Simulation summary

[r²SCAN on r²SCAN+rVV10 geometries] bare m-HfO2(001) surface, F atom (bonded to Mo; F-Mo 1.81 Å; one of 2 alike) of intact adsorbed MoF6, adsorbed at a surface density of 0.95 × 10¹⁴ per cm² (remark: the surface is metastable, as it has a lower form; partly dissociated, with a bond stretched by over 18%; at best metastable, as a reacted form is lower; a bond of the surface opens): Bader atomic charge q(F) in the electronic ground state = -0.52 e, spread of initial-state F 1s binding-energy shifts over like sites (maximum minus minimum) = 0.14 eV
[DFT-r2SCAN] an O vacancy with added N near the interface of Al2O3 on In0.5Ga0.5As(110), 0.3 Å into the amorphous Al2O3 from interface 1, the upper (110) face of In0.5Ga0.5As against Al2O3 (remark: one site in one model; shallow levels aren't counted; includes a wider rearrangement of the stack): sole stable charge state within the In0.5Ga0.5As band gap = 0.00 e
[DFT (LDA)] Ga-substituted polar orthorhombic Hf0.75Zr0.25O2 with Ga on 12.5% of cation sites and 3.12% of the O sites vacant to compensate it, zero stress, one Hf21Zr7Ga4O62 special quasirandom structure (SQS): mean static dielectric constant at fixed strain = 23.8, static dielectric constant along the long a axis at fixed strain = 19.7, static dielectric constant along b at fixed strain = 24.3, ε33^S (static, polar axis c) = 27.4
[r²SCAN with HSE06 band edges] Al8SbAs7 (space group F-43m), Bi on As's site, an ordered alloy, on the 4b site with 4 Al neighbours at a mean 2.48 Å, with the pure elements as reservoirs (remark: not checked against measurements): defect formation energy at mid-gap = 1.53 eV, favored charge state for the Fermi level at the gap center = 0.00 e